{"formula": "BCl₃ adsorbed on fluorinated MgO(111) with 13.1 bridging F per nm²", "case": "adsorbed as the whole molecule, 1.09 per square nanometre", "xc": "r2SCAN+rVV10", "surface preparation energy (distortion to the adsorption geometry) [eV]": 0.00, "adsorbate preparation energy [eV]": 0.00, "interaction energy (E_int) of the distorted fragments, adsorbate and surface [eV]": -0.32, "nonlocal vdW term of the adsorption energy [eV]": -0.23, "zero-point vibrational energy difference upon adsorption [eV]": 0.01, "highest adsorbate harmonic frequency [cm^-1]": 946}
{"formula": "W(NtBu)2(NMe2)2 adsorbed on Ge(100)-(2×1), with one OH and one H on each dimer, and every OH on the same side of the row", "case": "coverage 0.39 per nm², intact", "xc": "r2SCAN+rVV10", "surface preparation energy (distortion to the adsorption geometry) [eV]": 0.15, "adsorbate preparation energy [eV]": 0.08, "interaction energy (E_int) of the distorted fragments, adsorbate and surface [eV]": -1.17, "nonlocal vdW term of the adsorption energy [eV]": -0.64}
{"formula": "acetic acid adsorbed on bare amorphous HfO2", "case": "adsorbed as the whole molecule, 0.84 per square nanometre", "xc": "r2SCAN+rVV10", "remark": "one small patch, and a learned potential made the glass; at best metastable, as a reacted form is lower in r2SCAN+rVV10", "surface preparation energy (distortion to the adsorption geometry) [eV]": 0.35, "adsorbate preparation energy [eV]": 0.21, "interaction energy (E_int) of the distorted fragments, adsorbate and surface [eV]": -2.55, "nonlocal vdW term of the adsorption energy [eV]": -0.41}
{"formula": "MoO₂Cl₂ on fluorinated hexagonal La₂O₃(0001) exposing 15.0 F per 100 Å²", "case": "adsorbed as the whole molecule, 0.83 per square nanometre", "xc": "r2SCAN+rVV10", "remark": "one of several forms of this termination; the surface is metastable, as it has a lower form", "surface preparation energy (distortion to the adsorption geometry) [eV]": 0.16, "adsorbate preparation energy [eV]": 0.27, "interaction energy (E_int) of the distorted fragments, adsorbate and surface [eV]": -1.53, "nonlocal vdW term of the adsorption energy [eV]": -0.40, "zero-point vibrational energy difference upon adsorption [eV]": 0.03, "highest adsorbate harmonic frequency [cm^-1]": 1035}
{"formula": "AsH₃ adsorption on GaN(0001) covered by NH₂ on 0.75 and NH₃ on 0.25 of the top Ga atoms", "case": "adsorbed as the whole molecule, 0.95 per square nanometre", "xc": "r2SCAN+rVV10", "remark": "the slab has an unscreened polarization field", "surface preparation energy (distortion to the adsorption geometry) [eV]": 0.00, "adsorbate preparation energy [eV]": 0.00, "interaction energy (E_int) of the distorted fragments, adsorbate and surface [eV]": -0.22, "nonlocal vdW term of the adsorption energy [eV]": -0.13, "zero-point vibrational energy difference upon adsorption [eV]": 0.03, "highest adsorbate harmonic frequency [cm^-1]": 2199}
{"formula": "CH₄ adsorbate on the W-terminated face of bare WC(0001)", "case": "adsorbed as the whole molecule, 1.14 per square nanometre", "xc": "r2SCAN+rVV10", "surface preparation energy (distortion to the adsorption geometry) [eV]": 0.00, "adsorbate preparation energy [eV]": 0.00, "interaction energy (E_int) of the distorted fragments, adsorbate and surface [eV]": -0.16, "nonlocal vdW term of the adsorption energy [eV]": -0.13, "zero-point vibrational energy difference upon adsorption [eV]": 0.01, "highest adsorbate harmonic frequency [cm^-1]": 3148}
{"formula": "OH on fluorinated rutile GeO₂(110) (5.6 terminal F and 5.6 bridging F per nm²)", "case": "adsorbed as the whole molecule, 0.93 per square nanometre", "xc": "r2SCAN+rVV10", "surface preparation energy (distortion to the adsorption geometry) [eV]": 0.02, "adsorbate preparation energy [eV]": 0.00, "interaction energy (E_int) of the distorted fragments, adsorbate and surface [eV]": -0.34, "nonlocal vdW term of the adsorption energy [eV]": -0.09, "zero-point vibrational energy difference upon adsorption [eV]": 0.05, "highest adsorbate harmonic frequency [cm^-1]": 3670}
{"formula": "MoO₂Cl₂ on hydroxylated SrO-terminated tetragonal SrTiO₃(001) with 3.3 μ2-OH (Sr–OH–Sr) and 3.3 lattice OH per nm²", "case": "adsorbed as the whole molecule, 0.83 per square nanometre", "xc": "r2SCAN+rVV10", "remark": "the real surface's reconstruction is left out; the surface is metastable, as it has a lower form; at best metastable, as a reacted form is lower in r2SCAN+rVV10", "surface preparation energy (distortion to the adsorption geometry) [eV]": 1.90, "adsorbate preparation energy [eV]": 2.80, "interaction energy (E_int) of the distorted fragments, adsorbate and surface [eV]": -8.13, "nonlocal vdW term of the adsorption energy [eV]": -0.49, "zero-point vibrational energy difference upon adsorption [eV]": 0.03, "highest adsorbate harmonic frequency [cm^-1]": 930}
{"formula": "pyridine adsorbed on AlN(10-10), with one NH2 on each top Al and one H on each top N", "case": "adsorbed as the whole molecule, 1.08 per square nanometre", "xc": "r2SCAN+rVV10", "surface preparation energy (distortion to the adsorption geometry) [eV]": 0.03, "adsorbate preparation energy [eV]": 0.00, "interaction energy (E_int) of the distorted fragments, adsorbate and surface [eV]": -0.48, "nonlocal vdW term of the adsorption energy [eV]": -0.26}
{"formula": "CoCp(CO)2 adsorbed on a free monolayer of WS2", "case": "coverage 0.72 per nm², intact", "xc": "r2SCAN+rVV10", "surface preparation energy (distortion to the adsorption geometry) [eV]": 0.00, "adsorbate preparation energy [eV]": 0.00, "interaction energy (E_int) of the distorted fragments, adsorbate and surface [eV]": -0.53, "nonlocal vdW term of the adsorption energy [eV]": -0.40}
{"formula": "CoCp2 adsorbed on bare Rh(111)", "case": "coverage 1.01 per nm², intact", "xc": "r2SCAN+rVV10", "remark": "partly dissociated, with a bond stretched by over 18%", "surface preparation energy (distortion to the adsorption geometry) [eV]": 0.46, "adsorbate preparation energy [eV]": 6.05, "interaction energy (E_int) of the distorted fragments, adsorbate and surface [eV]": -9.87, "nonlocal vdW term of the adsorption energy [eV]": -1.20}
{"formula": "WCl₅ adsorbed on the fluorinated m-ZrO₂(1̄11) surface with a surface F density of 18.0 nm⁻²", "case": "adsorbed as the whole molecule, 0.75 per square nanometre", "xc": "r2SCAN+rVV10", "remark": "the surface is metastable, as it has a lower form; a bond of the surface opens", "surface preparation energy (distortion to the adsorption geometry) [eV]": 1.25, "adsorbate preparation energy [eV]": 0.76, "interaction energy (E_int) of the distorted fragments, adsorbate and surface [eV]": -3.04, "nonlocal vdW term of the adsorption energy [eV]": -0.59, "zero-point vibrational energy difference upon adsorption [eV]": 0.03, "highest adsorbate harmonic frequency [cm^-1]": 482}